Computed values

Q: What does ωB97M-V//ωB97X-D3(BJ) give for the gas-phase dissociation SnHF2⁺ → SnHF⁺ + F (remark: not checked against measurements)?
A: The 0 K dissociation energy is 3.93 eV.

Task: estimate the ωB97M-V//ωB97X-D3(BJ) result for the gas-phase dissociation GaMe2(iBu)⁻ → GaMe(iBu)⁻ + CH3 (remark: not checked against measurements; the ion is at best metastable).
Answer: 0 K dissociation energy 2.03 eV

Q: What does ωB97M-V//ωB97X-D3(BJ) give for the gas-phase fragmentation of precursor ion TaO$_{2}$(OH)⁺ to product ion TaO$_{2}$⁺ and neutral OH (remark: not checked against measurements)?
A: The 0 K dissociation energy is 3.68 eV.

Task: estimate the ωB97M-V//ωB97X-D3(BJ) result for the gas-phase fragmentation of precursor ion HfCl(NH$_{2}$)$_{2}$⁺ to product ion HfCl(NH$_{2}$)⁺ and neutral NH$_{2}$ (remark: not checked against measurements).
Answer: 0 K dissociation energy 4.94 eV

Q: What does ωB97M-V//ωB97X-D3(BJ) give for the gas-phase dissociation TiF3(OH)⁺ → TiF2(OH) + F⁺ (remark: not checked against measurements)?
A: The 0 K dissociation energy is 10.96 eV.

Q: What does ωB97M-V//ωB97X-D3(BJ) give for the gas-phase dissociation SeHEt⁺ → SeEt + H⁺ (remark: not checked against measurements)?
A: The 0 K dissociation energy is 7.87 eV.

Q: What does ωB97M-V//ωB97X-D3(BJ) give for the gas-phase dissociation NiCl(NH2)⁻ → NiCl + NH2⁻ (remark: not checked against measurements; an electronic state is unsure)?
A: The 0 K dissociation energy is 4.39 eV.

Task: estimate the ωB97M-V//ωB97X-D3(BJ) result for removal of one neutral bromine atom from gaseous RuCl3Br⁻ to leave RuCl3⁻ (remark: not checked against measurements).
Answer: 0 K dissociation energy 2.15 eV